Calculated properties

* gas-phase dissociative ionization e⁻ + MgCpPh → MgPh⁺ + Cp + 2 e⁻: ωB97M-V//ωB97X-D3(BJ) (remark: not checked against measurements) minimum energy thermochemically required for the reaction at 0 K 10.18 eV
* gas-phase dissociative electron attachment e⁻ + Te(NEtMe)2 → Te(NEtMe)⁻ + NEtMe: ωB97M-V//ωB97X-D3(BJ) (remark: not checked against measurements) minimum energy thermochemically required for the reaction at 0 K 0.06 eV
* electron-impact ion-pair formation from gas-phase TaCl3Br2 giving TaCl2Br2⁺ and Cl⁻: CCSD(T)//ωB97X-D3(BJ) (remark: not checked against measurements) minimum energy thermochemically required for the reaction at 0 K 7.03 eV
* gas-phase ion-pair formation e⁻ + Ta(CH2SiMe3)Cl4 → TaCl4⁻ + CH2SiMe3⁺ (rearranged) + e⁻: r2SCAN-D4//ωB97X-D3(BJ) (remark: not checked against measurements; a ground state's spin is unsure) minimum energy thermochemically required for the reaction at 0 K 7.36 eV
* gas-phase dissociative ionization e⁻ + PtCl2(tmeda) → PtCl(tmeda)⁺ + Cl + 2 e⁻, tmeda: tetramethylethylenediamine: r2SCAN-D4//ωB97X-D3(BJ) (remark: not checked against measurements) minimum energy thermochemically required for the reaction at 0 K 9.91 eV
* gas-phase dissociative electron attachment e⁻ + CoCl2(NCMe) → CoCl(NCMe)⁻ (rearranged) + Cl, NCMe: acetonitrile: CCSD(T)//ωB97X-D3(BJ) (remark: not checked against measurements; a large triples correction) minimum energy thermochemically required for the reaction at 0 K 2.21 eV
* gas-phase dissociative electron attachment e⁻ + W(O)Et4 → WEt4⁻ (rearranged) + O: ωB97M-V//ωB97X-D3(BJ) (remark: not checked against measurements) minimum energy thermochemically required for the reaction at 0 K 6.22 eV
* gas-phase dissociative ionization e⁻ + Zr(SiH3)(NMe2)3 → Zr(NMe2)3 + SiH3⁺ + 2 e⁻: r2SCAN-D4//ωB97X-D3(BJ) (remark: not checked against measurements) minimum energy thermochemically required for the reaction at 0 K 11.03 eV
* e⁻ + Nb(iPr)Cl4 → NbCl4⁺ + iPr + 2 e⁻ (gas-phase DI): PBE0-D3(BJ)//ωB97X-D3(BJ) (remark: not checked against measurements) minimum energy thermochemically required for the reaction at 0 K 9.13 eV
* gas-phase dissociative electron attachment e⁻ + ScCl3(NMe3) → ScCl2(NMe3) + Cl⁻: r2SCAN-D4//ωB97X-D3(BJ) (remark: not checked against measurements) minimum energy thermochemically required for the reaction at 0 K 1.87 eV
* gas-phase dissociative electron attachment e⁻ + Fe(C6H6)(C4H6) → Fe(C6H6)⁻ + 1,3-C4H6, ligand: butadiene: r2SCAN-D4//ωB97X-D3(BJ) (remark: not checked against measurements; the double hybrid and the other functionals disagree; a ground state's spin is unsure) minimum energy thermochemically required for the reaction at 0 K 2.11 eV
* gas-phase ion-pair formation e⁻ + Hf(NMe2)3(OSiH3) → Hf(NMe2)2(OSiH3)⁺ + NMe2⁻ + e⁻: ωB97M-V//ωB97X-D3(BJ) (remark: not checked against measurements) minimum energy thermochemically required for the reaction at 0 K 9.31 eV
* the gas-phase dissociative electron attachment e⁻ + SeCl(NiPr2) → SeCl⁻ + NiPr2: r2SCAN-D4//ωB97X-D3(BJ) (remark: not checked against measurements) minimum energy thermochemically required for the reaction at 0 K -0.16 eV
* gas-phase dissociative ionization e⁻ + AlMe2(hmds) → AlMe(hmds) + CH3⁺ + 2 e⁻, hmds: bis(trimethylsilyl)amido: r2SCAN-D4//ωB97X-D3(BJ) (remark: not checked against measurements) minimum energy thermochemically required for the reaction at 0 K 13.46 eV
* gas-phase dissociative ionization e⁻ + SnCl3(NMe2) → SnCl3 + NMe2⁺ (rearranged) + 2 e⁻: ωB97M-V//ωB97X-D3(BJ) (remark: not checked against measurements) minimum energy thermochemically required for the reaction at 0 K 8.23 eV
* the gas-phase dissociative electron attachment e⁻ + Sc(vinyl)3 → Sc(vinyl)2 + C2H3⁻: ωB97M-V//ωB97X-D3(BJ) (remark: not checked against measurements) minimum energy thermochemically required for the reaction at 0 K 2.90 eV